Computed values

At the DFT (r2SCAN) level, a (211)-oriented surface of OTi<sub>3</sub>Zn<sub>2</sub> [P4<sub>1</sub>32] shows a surface energy of 1.98 J/m².

At the hybrid DFT (HSE06) level, CuInSTe [Cc] shows a calculated bandgap of 1.11 eV.

At the r²SCAN+rVV10 level, S<sub>3</sub>Se<sub>3</sub>Zr<sub>2</sub> [Pm] shows a shear modulus G of 20 GPa and an E of 52 GPa.

At the r²SCAN+rVV10 level, B<sub>2</sub>N<sub>3</sub>Th<sub>3</sub> [Cmmm] shows a shear modulus G of 107 GPa and an E of 271 GPa.